With RPA@r2SCAN, we obtain for rhombohedral ScRbO2 [R-3m] a formation energy per atom of -2.69 eV/atom. Calculations on tetragonal Cd2Hg2ZnS5 [I-4m2] (-0.5% biaxial strain in the (001) plane) with HSE yield a computed energy band gap of 1.48 eV.